Relaxed structures from a DFT study of P on C's site at the Si core of the basal 90° Shockley partial in SiC (P63mc)

They can include metastable forms and reference structures, such as a clean host or a free molecule. Learned potentials proposed many of the starting structures, and made any amorphous part.

The defect in the dipole's cell (C447PSi448, charge +1), relaxed in r2SCAN:
896
Lattice="19.5304 -20.1947 -1.4829 17.7455 20.1947 1.5496 0 0 12.3107" pbc="T T T"
C 7.013 -2.978 -0.084
Si 5.336 -2.253 -0.103
C 19.109 -17.969 -0.033
Si 20.909 -17.345 -0.034
C 20.986 -15.451 -0.01
C 15.697 -15.408 -0.012
Si 17.472 -14.791 -0.007
Si 22.779 -14.828 -0.003
C 17.502 -12.902 0.014
C 22.815 -12.923 0.023
Si 15.739 -12.27 0.015
Si 21.043 -12.287 0.021
Si 26.389 -12.32 0.046
C 10.428 -10.409 0.025
C 15.736 -10.393 0.034
C 21.051 -10.392 0.04
Si 13.963 -9.773 0.034
Si 19.272 -9.759 0.041
Si 24.616 -9.756 0.049
C 8.648 -7.947 0.006
Si 10.42 -7.352 0.038
C 31.816 -5.331 0.027
Si 6.936 -4.85 -0.032
Si 28.163 -4.63 0.019
C 33.736 -2.815 -0.002
C 28.147 -2.673 -0.013
Si 31.97 -2.161 -0.015
C 26.398 -10.402 0.052
C 13.941 -7.897 0.052
C 19.248 -7.864 0.06
C 24.61 -7.84 0.063
C 29.973 -7.834 0.052
Si 15.696 -7.256 0.06
Si 21.019 -7.233 0.065
Si 26.392 -7.197 0.064
C 10.412 -5.505 0.062
C 15.644 -5.374 0.085
C 20.965 -5.341 0.085
C 26.372 -5.279 0.076
Si 12.139 -4.816 0.084
Si 17.391 -4.727 0.089
Si 22.732 -4.698 0.091
C 12.084 -2.932 0.132
C 17.277 -2.835 0.112
C 22.616 -2.802 0.116
Si 15.48 -2.218 0.123
Si 20.786 -2.188 0.113
Si 26.219 -2.092 0.121
C 20.569 -0.305 0.129
Si 18.763 0.323 0.123
Si 10.321 -2.406 0.156
C 15.255 -0.334 0.15
Si 13.427 0.278 0.197
Si 24.044 0.374 0.187
C 25.875 -0.214 0.28
C 9.898 -0.573 0.452
C 8.311 -0.558 1.101
P 29.497 -0.185 1.327
C 4.44 -2.875 1.448
Si 7.892 -2.39 1.442
C 2.936 -0.319 1.413
Si 4.764 0.292 1.365
Si 31.592 0.468 1.446
C 4.941 2.183 1.43
Si 6.781 2.766 1.438
Si 18.257 -17.328 1.51
C 23.658 -15.472 1.532
C 18.332 -15.438 1.529
Si 14.838 -14.764 1.533
Si 20.115 -14.81 1.534
Si 7.767 -7.346 1.538
C 7.78 -5.492 1.521
C 30.999 -2.795 1.542
Si 29.136 -2.322 1.546
Si 2.718 -2.214 1.452
Si 34.676 -2.189 1.529
C 34.892 -0.292 1.493
Si 36.699 0.334 1.503
C 31.606 2.321 1.505
Si 33.389 2.911 1.516
Si 28.165 3.029 1.532
C 6.821 4.674 1.494
C 28.177 4.873 1.543
Si 29.948 5.461 1.543
Si 10.43 10.428 1.544
C 15.801 12.307 1.531
C 21.1 12.284 1.534
Si 17.586 12.929 1.528
Si 22.872 12.889 1.535
Si 12.245 12.96 1.528
C 17.647 14.823 1.507
C 22.909 14.765 1.512
Si 14.104 15.477 1.505
Si 19.438 15.451 1.502
C 19.558 17.348 1.471
Si 17.817 17.994 1.472
C 14.858 -12.887 1.551
C 20.152 -12.912 1.556
C 25.488 -12.949 1.577
Si 13.092 -12.263 1.553
Si 18.385 -12.279 1.558
Si 23.712 -12.299 1.568
C 13.088 -10.4 1.568
C 18.388 -10.392 1.576
C 23.723 -10.394 1.584
Si 11.313 -9.799 1.567
Si 16.613 -9.762 1.577
Si 21.94 -9.758 1.583
Si 27.29 -9.758 1.595
C 11.302 -7.94 1.577
C 16.587 -7.873 1.596
C 21.925 -7.854 1.601
C 27.293 -7.829 1.601
Si 13.053 -7.294 1.593
Si 18.35 -7.242 1.602
Si 23.702 -7.218 1.606
Si 29.078 -7.191 1.592
C 13.019 -5.422 1.619
C 18.293 -5.355 1.624
C 23.66 -5.317 1.624
C 29.088 -5.249 1.582
Si 9.543 -4.914 1.602
Si 14.751 -4.75 1.628
Si 20.051 -4.715 1.629
Si 25.438 -4.663 1.625
Si 30.939 -4.699 1.569
C 10.511 2.084 1.648
C 15.937 2.201 1.648
C 21.245 2.23 1.64
C 26.434 2.382 1.634
Si 12.304 2.768 1.647
Si 17.698 2.837 1.637
Si 22.979 2.88 1.641
C 12.238 4.67 1.604
C 17.614 4.726 1.609
C 22.919 4.763 1.607
Si 8.628 5.283 1.561
Si 14.021 5.329 1.602
Si 19.377 5.366 1.604
Si 24.658 5.441 1.595
C 8.636 7.216 1.555
C 13.992 7.237 1.578
C 19.339 7.258 1.582
C 24.641 7.307 1.577
C 29.953 7.326 1.561
Si 12.205 7.859 1.57
Si 17.558 7.879 1.578
Si 22.866 7.899 1.578
Si 28.179 7.932 1.564
C 12.207 9.773 1.551
C 17.551 9.77 1.557
C 22.856 9.769 1.562
Si 15.777 10.404 1.551
Si 21.088 10.399 1.556
Si 26.396 10.387 1.566
C 9.559 -3.085 1.667
C 14.652 -2.858 1.66
C 19.932 -2.822 1.651
C 25.344 -2.758 1.655
Si 12.867 -2.259 1.68
Si 18.123 -2.201 1.652
Si 23.475 -2.163 1.659
C 17.918 -0.316 1.665
C 23.205 -0.283 1.699
Si 16.104 0.309 1.68
Si 21.406 0.338 1.669
C 12.578 -0.377 1.763
Si 10.706 0.185 1.892
Si 26.575 0.546 1.896
Si 7.495 0.207 2.748
C 5.623 -0.36 2.876
C 19.109 -17.969 3.046
Si 20.909 -17.345 3.045
Si 6.936 -4.85 3.045
C 7.013 -2.978 2.994
Si 5.336 -2.253 2.975
C 32.27 -0.264 3
Si 2.081 0.321 2.961
Si 34.073 0.352 3.037
C 7.687 2.104 2.968
C 2.245 2.213 2.983
Si 4.06 2.825 2.977
Si 5.932 5.33 3.035
C 14.978 14.837 3.048
C 20.291 14.807 3.046
Si 22.072 15.423 3.042
Si 16.783 15.462 3.042
C 16.899 17.361 3.017
C 20.986 -15.451 3.069
C 15.691 -15.421 3.067
Si 17.467 -14.798 3.072
Si 22.779 -14.828 3.075
C 17.5 -12.906 3.092
C 22.815 -12.923 3.101
Si 15.738 -12.271 3.094
Si 21.043 -12.287 3.1
Si 26.389 -12.32 3.124
C 10.428 -10.409 3.102
C 15.736 -10.393 3.112
C 21.051 -10.392 3.118
C 26.398 -10.402 3.13
Si 13.963 -9.774 3.112
Si 19.272 -9.759 3.119
Si 24.616 -9.756 3.127
C 8.648 -7.947 3.083
C 13.941 -7.897 3.129
C 19.249 -7.864 3.138
C 24.61 -7.84 3.142
C 29.974 -7.835 3.132
Si 10.42 -7.352 3.115
Si 15.695 -7.256 3.138
Si 21.02 -7.233 3.143
Si 26.392 -7.197 3.144
C 10.412 -5.504 3.139
C 31.818 -5.332 3.113
Si 28.162 -4.629 3.142
C 33.738 -2.816 3.074
C 28.14 -2.666 3.125
Si 31.973 -2.163 3.063
Si 28.688 0.659 3.137
C 34.214 2.244 3.053
C 29.006 2.465 3.083
Si 9.546 2.69 3.139
Si 30.777 2.966 3.065
C 9.529 4.624 3.119
C 14.936 4.709 3.147
C 20.274 4.738 3.148
C 25.543 4.836 3.131
C 30.816 4.831 3.079
Si 11.321 5.293 3.133
Si 16.709 5.352 3.143
Si 22.026 5.385 3.142
Si 27.296 5.479 3.094
C 11.311 7.217 3.111
C 16.671 7.251 3.119
C 21.995 7.269 3.12
C 27.293 7.335 3.101
Si 9.531 7.859 3.095
Si 14.885 7.869 3.114
Si 20.218 7.885 3.117
Si 25.517 7.921 3.112
C 9.537 9.782 3.084
C 14.883 9.769 3.094
C 20.207 9.768 3.098
C 25.51 9.779 3.106
Si 13.106 10.409 3.088
Si 18.438 10.403 3.092
Si 23.736 10.39 3.098
C 13.128 12.322 3.072
C 18.458 12.299 3.071
C 23.739 12.262 3.079
Si 14.922 12.938 3.067
Si 20.235 12.918 3.069
C 15.644 -5.374 3.162
C 20.966 -5.341 3.163
C 26.37 -5.277 3.159
Si 12.139 -4.816 3.162
Si 17.39 -4.727 3.167
Si 22.733 -4.698 3.17
C 12.084 -2.932 3.209
C 17.276 -2.835 3.19
C 22.618 -2.801 3.197
Si 10.321 -2.406 3.234
Si 15.48 -2.218 3.201
Si 20.788 -2.188 3.192
Si 26.191 -2.099 3.207
C 15.254 -0.334 3.228
C 20.574 -0.304 3.209
Si 18.765 0.323 3.202
C 13.245 2.17 3.198
C 18.603 2.215 3.18
C 23.862 2.257 3.182
Si 15.018 2.817 3.182
Si 20.352 2.852 3.175
Si 25.561 2.979 3.173
C 25.779 -0.25 3.35
Si 13.427 0.278 3.275
Si 24.008 0.361 3.257
C 9.898 -0.573 3.53
C 8.311 -0.558 4.179
Si 4.764 0.292 4.443
C 4.44 -2.875 4.526
Si 7.892 -2.39 4.52
Si 2.717 -2.214 4.529
C 2.936 -0.319 4.49
C 29.671 -0.21 4.462
Si 31.444 0.388 4.528
C 4.941 2.183 4.508
Si 6.781 2.766 4.516
C 19.558 17.348 4.548
Si 17.817 17.994 4.55
C 18.014 19.891 4.524
Si 18.253 -17.331 4.588
C 23.659 -15.473 4.61
C 18.33 -15.44 4.607
Si 14.834 -14.772 4.609
Si 20.114 -14.811 4.611
C 14.856 -12.892 4.629
C 20.151 -12.913 4.634
Si 13.092 -12.263 4.631
Si 18.384 -12.281 4.635
Si 23.713 -12.299 4.646
C 13.088 -10.4 4.647
Si 11.313 -9.799 4.644
Si 7.766 -7.346 4.616
C 7.78 -5.492 4.599
Si 30.928 -4.674 4.646
C 31.003 -2.766 4.614
Si 34.678 -2.189 4.608
Si 29.212 -2.071 4.602
C 34.897 -0.293 4.577
Si 36.7 0.334 4.583
C 31.592 2.277 4.586
Si 33.37 2.888 4.597
Si 28.149 3.072 4.632
C 6.821 4.674 4.572
C 28.172 4.902 4.634
Si 8.628 5.283 4.639
Si 29.949 5.467 4.623
C 8.636 7.216 4.633
C 29.954 7.331 4.639
Si 12.205 7.859 4.648
Si 28.178 7.931 4.643
C 12.207 9.773 4.629
C 17.551 9.77 4.635
C 22.856 9.769 4.639
Si 10.43 10.428 4.623
Si 15.777 10.404 4.629
Si 21.088 10.398 4.633
Si 26.396 10.387 4.643
C 15.801 12.307 4.609
C 21.1 12.284 4.612
Si 17.586 12.929 4.606
Si 22.871 12.89 4.613
Si 12.245 12.959 4.611
C 17.647 14.823 4.585
C 22.909 14.765 4.589
Si 14.106 15.476 4.585
Si 19.438 15.451 4.579
C 25.488 -12.948 4.655
C 18.388 -10.393 4.654
C 23.724 -10.393 4.662
Si 16.613 -9.762 4.655
Si 21.941 -9.757 4.661
Si 27.29 -9.757 4.673
C 11.302 -7.94 4.654
C 16.587 -7.874 4.674
C 21.925 -7.853 4.679
C 27.295 -7.827 4.68
Si 13.053 -7.293 4.67
Si 18.35 -7.242 4.68
Si 23.703 -7.217 4.684
Si 29.081 -7.19 4.673
C 13.019 -5.421 4.697
C 18.293 -5.355 4.701
C 23.66 -5.316 4.704
C 29.096 -5.257 4.666
Si 9.543 -4.915 4.68
Si 14.751 -4.75 4.706
Si 20.051 -4.715 4.707
Si 25.437 -4.658 4.711
C 9.559 -3.085 4.744
C 14.652 -2.858 4.737
C 19.932 -2.822 4.728
C 25.342 -2.757 4.747
Si 18.122 -2.201 4.73
Si 23.477 -2.16 4.743
C 17.918 -0.316 4.743
C 10.511 2.084 4.726
C 15.937 2.201 4.726
C 21.245 2.23 4.719
C 26.424 2.403 4.709
Si 12.304 2.767 4.724
Si 17.698 2.837 4.715
Si 22.98 2.879 4.716
C 12.238 4.67 4.681
C 17.614 4.726 4.686
C 22.919 4.763 4.684
Si 14.021 5.329 4.68
Si 19.376 5.366 4.682
Si 24.659 5.438 4.671
C 13.993 7.237 4.656
C 19.339 7.258 4.659
C 24.642 7.306 4.654
Si 17.558 7.879 4.655
Si 22.866 7.899 4.655
Si 12.867 -2.259 4.758
C 12.578 -0.377 4.84
C 23.206 -0.281 4.793
Si 16.104 0.309 4.757
Si 21.407 0.339 4.756
Si 26.624 0.55 4.884
Si 10.706 0.185 4.97
Si 7.495 0.207 5.825
Si 28.853 0.55 5.928
C 5.623 -0.36 5.954
Si 2.082 0.321 6.039
C 7.687 2.104 6.046
C 19.108 -17.97 6.123
Si 20.908 -17.345 6.122
C 20.985 -15.452 6.146
C 15.689 -15.423 6.144
Si 17.465 -14.799 6.149
Si 6.936 -4.85 6.123
C 7.013 -2.978 6.072
Si 5.336 -2.253 6.052
Si 31.978 -2.154 6.141
C 32.261 -0.265 6.072
Si 34.055 0.349 6.111
C 2.245 2.212 6.061
C 34.211 2.24 6.132
C 28.999 2.4 6.132
Si 4.061 2.825 6.055
Si 30.767 2.949 6.132
Si 5.932 5.33 6.112
C 18.458 12.299 6.148
Si 14.923 12.939 6.145
Si 20.235 12.919 6.146
C 14.979 14.837 6.126
C 20.291 14.807 6.123
Si 22.072 15.423 6.119
Si 16.783 15.462 6.12
C 16.9 17.361 6.094
Si 22.779 -14.828 6.152
C 17.499 -12.907 6.17
C 22.814 -12.923 6.179
Si 15.737 -12.272 6.171
Si 21.042 -12.287 6.177
Si 26.389 -12.32 6.202
C 10.429 -10.406 6.18
C 15.735 -10.395 6.189
C 21.051 -10.392 6.196
C 26.398 -10.401 6.208
Si 13.963 -9.773 6.189
Si 19.271 -9.76 6.197
Si 24.618 -9.753 6.205
C 8.647 -7.947 6.161
C 13.941 -7.897 6.207
C 19.249 -7.864 6.216
C 24.614 -7.834 6.219
C 29.975 -7.835 6.211
Si 10.42 -7.352 6.193
Si 15.695 -7.256 6.216
Si 21.02 -7.233 6.221
Si 26.398 -7.187 6.222
C 10.412 -5.505 6.217
C 15.644 -5.373 6.24
C 20.965 -5.341 6.241
C 26.383 -5.263 6.235
C 31.815 -5.322 6.187
Si 12.139 -4.816 6.24
Si 17.39 -4.727 6.245
Si 22.732 -4.697 6.248
Si 28.179 -4.589 6.199
C 33.742 -2.815 6.152
C 28.173 -2.61 6.166
Si 9.546 2.69 6.217
Si 25.559 2.979 6.246
C 9.529 4.624 6.196
C 14.936 4.709 6.225
C 20.273 4.738 6.225
C 25.542 4.84 6.212
C 30.809 4.82 6.154
Si 11.321 5.293 6.21
Si 16.709 5.352 6.221
Si 22.026 5.385 6.219
Si 27.292 5.489 6.178
C 11.311 7.217 6.189
C 16.672 7.251 6.197
C 21.994 7.27 6.197
C 27.291 7.343 6.182
Si 9.531 7.859 6.173
Si 14.885 7.869 6.192
Si 20.218 7.885 6.195
Si 25.515 7.924 6.19
C 9.537 9.783 6.162
C 14.883 9.769 6.172
C 20.207 9.768 6.175
C 25.509 9.781 6.183
Si 13.106 10.409 6.166
Si 18.438 10.403 6.17
Si 23.735 10.391 6.176
C 13.129 12.322 6.151
C 23.739 12.263 6.157
C 12.084 -2.932 6.287
C 17.276 -2.835 6.268
C 22.615 -2.802 6.276
Si 10.321 -2.406 6.312
Si 15.48 -2.218 6.278
Si 20.786 -2.188 6.27
Si 26.227 -2.076 6.278
C 15.255 -0.333 6.306
C 20.568 -0.305 6.288
Si 18.763 0.323 6.281
Si 24.048 0.374 6.332
C 13.246 2.17 6.276
C 18.602 2.215 6.257
C 23.862 2.263 6.26
Si 15.018 2.817 6.26
Si 20.351 2.853 6.252
C 25.863 -0.211 6.417
Si 13.427 0.278 6.352
C 9.898 -0.573 6.608
C 8.311 -0.558 7.256
C 29.637 -0.197 7.471
Si 4.765 0.292 7.521
C 4.44 -2.875 7.604
Si 7.892 -2.39 7.597
Si 2.718 -2.214 7.607
C 2.937 -0.319 7.568
Si 31.428 0.387 7.591
C 4.941 2.183 7.585
Si 6.781 2.766 7.594
C 6.821 4.674 7.65
C 19.558 17.348 7.626
Si 17.817 17.994 7.628
C 18.016 19.89 7.603
Si 18.252 -17.331 7.664
C 23.659 -15.473 7.687
C 18.329 -15.441 7.684
Si 14.833 -14.772 7.685
Si 20.113 -14.812 7.688
C 14.856 -12.892 7.706
C 20.151 -12.913 7.711
C 25.488 -12.948 7.733
Si 13.092 -12.263 7.707
Si 18.384 -12.281 7.712
Si 23.713 -12.298 7.723
C 13.087 -10.4 7.724
C 18.387 -10.393 7.731
C 23.724 -10.392 7.739
Si 11.313 -9.799 7.722
Si 16.613 -9.762 7.732
Si 21.941 -9.756 7.739
Si 27.291 -9.754 7.75
C 11.302 -7.94 7.733
Si 7.766 -7.346 7.693
Si 13.053 -7.293 7.748
Si 29.081 -7.182 7.747
C 7.78 -5.492 7.677
C 29.095 -5.243 7.736
Si 30.927 -4.667 7.722
C 31.003 -2.761 7.691
Si 34.678 -2.188 7.684
Si 29.213 -2.058 7.664
C 34.893 -0.293 7.651
Si 36.696 0.333 7.659
C 31.587 2.276 7.66
Si 33.365 2.885 7.671
Si 28.155 3.035 7.687
C 28.174 4.88 7.7
Si 8.628 5.284 7.717
Si 24.654 5.444 7.745
Si 29.946 5.46 7.698
C 8.636 7.216 7.711
C 13.993 7.237 7.734
C 19.339 7.258 7.737
C 24.639 7.31 7.731
C 29.952 7.327 7.716
Si 12.205 7.859 7.725
Si 17.558 7.879 7.733
Si 22.865 7.9 7.733
Si 28.178 7.936 7.719
C 12.207 9.773 7.707
C 17.551 9.77 7.712
C 22.855 9.77 7.717
Si 10.431 10.429 7.701
Si 15.777 10.404 7.707
Si 21.087 10.399 7.711
Si 26.396 10.388 7.721
C 15.802 12.307 7.687
C 21.1 12.285 7.689
Si 17.586 12.929 7.684
Si 22.871 12.89 7.69
Si 12.244 12.966 7.687
C 17.647 14.823 7.663
C 22.909 14.765 7.667
Si 14.104 15.479 7.662
Si 19.439 15.451 7.657
C 16.587 -7.874 7.751
C 21.927 -7.852 7.756
C 27.296 -7.824 7.757
Si 18.35 -7.242 7.757
Si 23.705 -7.213 7.761
C 13.019 -5.421 7.774
C 18.293 -5.355 7.779
C 23.664 -5.312 7.78
Si 9.543 -4.915 7.757
Si 14.751 -4.75 7.784
Si 20.05 -4.715 7.784
Si 25.443 -4.649 7.782
C 9.559 -3.085 7.822
C 14.651 -2.858 7.815
C 19.931 -2.821 7.807
C 25.351 -2.745 7.813
Si 12.867 -2.259 7.836
Si 18.122 -2.201 7.808
Si 23.481 -2.158 7.814
C 17.918 -0.316 7.822
Si 16.104 0.309 7.836
Si 21.412 0.339 7.825
C 10.511 2.084 7.803
C 15.937 2.201 7.803
C 21.244 2.23 7.794
C 26.422 2.399 7.787
Si 12.304 2.768 7.802
Si 17.698 2.837 7.792
Si 22.976 2.882 7.791
C 12.238 4.67 7.759
C 17.614 4.726 7.765
C 22.917 4.764 7.761
Si 14.021 5.329 7.758
Si 19.377 5.366 7.76
C 12.577 -0.377 7.918
C 23.216 -0.279 7.854
Si 10.706 0.185 8.047
Si 26.615 0.554 8.008
Si 7.495 0.207 8.903
Si 28.83 0.551 8.939
C 5.623 -0.36 9.032
C 7.013 -2.978 9.149
Si 5.336 -2.253 9.13
C 32.251 -0.265 9.142
Si 2.082 0.321 9.115
C 7.687 2.104 9.123
C 2.245 2.212 9.138
Si 4.061 2.825 9.132
C 19.109 -17.97 9.199
Si 20.909 -17.345 9.199
C 20.986 -15.451 9.223
C 15.689 -15.422 9.221
Si 17.466 -14.798 9.226
Si 22.779 -14.828 9.229
C 17.499 -12.906 9.247
Si 15.737 -12.271 9.248
C 8.648 -7.947 9.238
Si 6.936 -4.85 9.201
C 33.74 -2.814 9.23
C 28.168 -2.607 9.238
Si 31.975 -2.154 9.215
Si 34.051 0.349 9.181
C 34.209 2.24 9.207
C 29 2.4 9.203
Si 30.765 2.95 9.203
C 30.809 4.82 9.231
Si 5.932 5.33 9.19
Si 27.29 5.489 9.241
C 9.536 9.782 9.239
C 14.883 9.77 9.249
Si 13.106 10.411 9.243
Si 18.438 10.403 9.248
C 13.129 12.325 9.227
C 18.458 12.299 9.226
C 23.739 12.263 9.234
Si 14.923 12.94 9.223
Si 20.235 12.919 9.224
C 14.978 14.838 9.204
C 20.291 14.807 9.201
Si 22.072 15.423 9.197
Si 16.783 15.462 9.198
C 16.9 17.361 9.172
C 22.815 -12.923 9.255
Si 21.043 -12.287 9.254
Si 26.389 -12.32 9.279
C 10.428 -10.409 9.258
C 15.735 -10.394 9.267
C 21.051 -10.392 9.273
C 26.398 -10.401 9.284
Si 13.963 -9.774 9.267
Si 19.272 -9.759 9.274
Si 24.618 -9.753 9.282
C 13.94 -7.897 9.285
C 19.249 -7.863 9.293
C 24.614 -7.834 9.296
C 29.975 -7.835 9.284
Si 10.42 -7.352 9.271
Si 15.695 -7.256 9.293
Si 21.02 -7.232 9.298
Si 26.397 -7.186 9.298
C 10.412 -5.505 9.295
C 15.643 -5.374 9.318
C 20.966 -5.34 9.318
C 26.382 -5.26 9.311
C 31.815 -5.321 9.264
Si 12.139 -4.816 9.317
Si 17.39 -4.727 9.322
Si 22.734 -4.695 9.324
Si 28.177 -4.588 9.269
C 17.276 -2.835 9.345
Si 20.789 -2.187 9.347
C 18.604 2.215 9.335
C 23.855 2.264 9.335
Si 9.546 2.69 9.294
Si 15.018 2.817 9.337
Si 20.353 2.852 9.33
Si 25.548 2.993 9.313
C 9.529 4.624 9.274
C 14.936 4.709 9.303
C 20.274 4.738 9.303
C 25.538 4.848 9.283
Si 11.321 5.293 9.288
Si 16.709 5.353 9.298
Si 22.027 5.385 9.297
C 11.311 7.217 9.266
C 16.672 7.251 9.275
C 21.995 7.27 9.276
C 27.291 7.342 9.254
Si 9.531 7.859 9.251
Si 14.885 7.87 9.27
Si 20.218 7.885 9.273
Si 25.515 7.923 9.266
C 20.207 9.768 9.253
C 25.509 9.78 9.261
Si 23.735 10.391 9.253
C 12.084 -2.932 9.365
C 22.619 -2.799 9.351
Si 10.321 -2.406 9.389
Si 15.48 -2.218 9.356
Si 26.219 -2.08 9.354
C 15.254 -0.334 9.383
C 20.578 -0.303 9.364
Si 13.427 0.278 9.43
Si 18.767 0.323 9.358
Si 24.026 0.374 9.404
C 13.246 2.17 9.353
C 25.817 -0.219 9.492
C 9.898 -0.573 9.685
C 8.311 -0.558 10.334
C 29.638 -0.21 10.493
C 2.936 -0.319 10.646
Si 4.764 0.292 10.599
Si 18.257 -17.329 10.74
C 4.44 -2.875 10.681
Si 7.892 -2.39 10.675
Si 2.718 -2.214 10.685
Si 29.209 -2.072 10.735
C 34.897 -0.294 10.72
Si 36.7 0.333 10.733
Si 31.427 0.39 10.66
C 4.941 2.183 10.663
C 31.588 2.276 10.734
Si 6.781 2.766 10.671
Si 33.368 2.887 10.746
Si 28.14 3.071 10.739
C 6.821 4.674 10.727
C 17.647 14.823 10.74
C 22.909 14.765 10.745
Si 14.103 15.48 10.739
Si 19.439 15.451 10.735
C 19.558 17.348 10.704
Si 17.817 17.994 10.705
C 18.017 19.89 10.678
C 23.659 -15.472 10.764
C 18.332 -15.439 10.761
Si 14.836 -14.767 10.762
Si 20.115 -14.811 10.765
C 14.856 -12.889 10.784
C 20.152 -12.913 10.788
C 25.488 -12.948 10.81
Si 13.092 -12.263 10.786
Si 18.385 -12.279 10.789
Si 23.713 -12.299 10.8
C 13.087 -10.4 10.802
C 18.388 -10.392 10.808
C 23.724 -10.393 10.816
Si 11.313 -9.8 10.8
Si 16.613 -9.762 10.809
Si 21.941 -9.757 10.816
Si 27.29 -9.756 10.826
C 11.302 -7.94 10.81
C 16.587 -7.873 10.829
C 21.926 -7.852 10.834
C 27.295 -7.827 10.833
Si 7.766 -7.346 10.771
Si 13.053 -7.294 10.826
Si 18.35 -7.242 10.835
Si 23.703 -7.215 10.838
Si 29.081 -7.19 10.819
C 7.78 -5.492 10.754
C 29.095 -5.256 10.804
Si 9.543 -4.915 10.835
Si 30.926 -4.673 10.799
C 31 -2.763 10.77
Si 34.676 -2.189 10.761
C 12.238 4.67 10.837
C 17.614 4.726 10.842
C 22.92 4.763 10.841
C 28.17 4.9 10.768
Si 8.628 5.284 10.794
Si 14.021 5.329 10.835
Si 19.377 5.366 10.837
Si 24.658 5.441 10.827
Si 29.947 5.466 10.772
C 8.636 7.216 10.788
C 13.993 7.237 10.811
C 19.339 7.258 10.815
C 24.642 7.307 10.81
C 29.953 7.329 10.793
Si 12.205 7.859 10.803
Si 17.558 7.879 10.811
Si 22.866 7.899 10.811
Si 28.178 7.932 10.796
C 12.208 9.773 10.784
C 17.551 9.77 10.79
C 22.856 9.769 10.795
Si 10.431 10.429 10.776
Si 15.777 10.404 10.784
Si 21.088 10.399 10.789
Si 26.396 10.387 10.799
C 15.801 12.307 10.765
C 21.1 12.284 10.767
Si 17.586 12.929 10.761
Si 22.871 12.89 10.768
Si 12.244 12.966 10.763
C 13.019 -5.422 10.852
C 18.293 -5.355 10.856
C 23.662 -5.314 10.856
Si 14.751 -4.75 10.861
Si 20.051 -4.715 10.861
Si 25.439 -4.655 10.858
C 9.559 -3.085 10.9
C 14.651 -2.859 10.893
C 19.932 -2.822 10.883
C 25.348 -2.748 10.892
Si 12.867 -2.259 10.913
Si 18.122 -2.201 10.885
Si 23.48 -2.159 10.894
C 17.918 -0.316 10.897
C 23.223 -0.277 10.943
Si 16.104 0.309 10.912
Si 21.414 0.34 10.909
C 10.511 2.084 10.881
C 15.937 2.201 10.881
C 21.247 2.23 10.875
C 26.403 2.427 10.854
Si 12.304 2.768 10.88
Si 17.698 2.837 10.87
Si 22.98 2.881 10.872
C 12.578 -0.377 10.996
Si 26.547 0.577 11.039
Si 10.706 0.185 11.125
Si 28.714 0.655 11.789
Si 7.495 0.207 11.981
C 5.623 -0.36 12.109
C 32.266 -0.262 12.211
Si 2.082 0.321 12.193
Si 34.072 0.351 12.25
C 7.687 2.104 12.201
C 2.245 2.213 12.216
Si 4.06 2.825 12.21
C 34.213 2.243 12.284
C 28.995 2.432 12.251
Si 30.769 2.96 12.268
C 30.811 4.825 12.307
Si 5.932 5.33 12.267
Si 27.296 5.482 12.327
C 11.311 7.217 12.343
C 27.293 7.337 12.335
Si 9.531 7.859 12.328
Si 14.885 7.869 12.347
Si 25.517 7.922 12.346
C 9.537 9.783 12.316
C 14.883 9.769 12.327
C 20.207 9.768 12.331
C 25.51 9.779 12.339
Si 13.106 10.409 12.32
Si 18.438 10.403 12.325
Si 23.736 10.39 12.331
C 13.129 12.322 12.303
C 18.458 12.299 12.304
C 23.739 12.262 12.312
Si 14.922 12.939 12.3
Si 20.235 12.919 12.302
C 14.978 14.838 12.281
C 20.291 14.807 12.279
Si 22.072 15.423 12.275
Si 16.783 15.462 12.275
C 16.899 17.361 12.251
C 13.246 2.17 12.431
C 18.603 2.215 12.413
C 23.865 2.262 12.42
Si 9.546 2.69 12.372
Si 15.018 2.817 12.415
Si 20.352 2.853 12.408
Si 25.559 2.985 12.403
C 9.529 4.624 12.351
C 14.936 4.709 12.38
C 20.274 4.738 12.381
C 25.543 4.841 12.371
Si 11.321 5.293 12.366
Si 16.709 5.352 12.376
Si 22.027 5.385 12.375
C 16.672 7.251 12.353
C 21.995 7.27 12.353
Si 20.218 7.885 12.35
C 18.014 19.891 13.756
